Simulation summary

| Formula | Symmetry | System | Theory | Remark | E_surf [J m-2] |
|---|---|---|---|---|---|
| A15 Nb3Te(100) surface | - | - | r²SCAN | - | 1.90 |
| Heusler Fe2VAl(100) surface | - | no spin | r²SCAN | may be polar | 3.85 |
| BeO | F-43m | (110) surface | r²SCAN | - | 1.66 |
| CaAlIO6(10-10) surface | P312, No. 149 | - | r²SCAN | may be polar | 1.40 |
| VCoSi | Pnma | (112) surface | r²SCAN | - | 2.51 |
| Cs2AgScF6(331) surface | Fm-3m, No. 225 | - | r²SCAN | - | 0.43 |
| zircon-type YVO4(100) surface | - | - | r²SCAN | - | 0.64 |
| Ge4TeSe3(21-31) surface | R3m, No. 160 | - | r2SCAN+rVV10 | perhaps lowered by a distortion | 0.40 |
| Cr2Se3(11-20) surface | P-31c, No. 163 | - | r²SCAN | - | 0.78 |
| MnCoB(111) surface | Pnma, No. 62 | - | r²SCAN | - | 2.66 |
| U2ZnGa3(10-10) surface | P63/mmc, No. 194 | - | r²SCAN | - | 1.41 |
| Nd2TiVO6(11-1) surface | P21/c, No. 14 | - | r²SCAN | - | 1.64 |
| NbO(PO4) | Cc | (20-3) surface | r²SCAN | - | 1.09 |
| TbMnAsTe | Pmmn | (001) surface | r2SCAN+rVV10 | - | 0.48 |
| Mn2TiSi(001) surface | I4/mmm, No. 139 | - | r²SCAN | - | 1.69 |
| TaNb3Be4B4(103) surface | Pmm2, No. 25 | - | r²SCAN | - | 3.59 |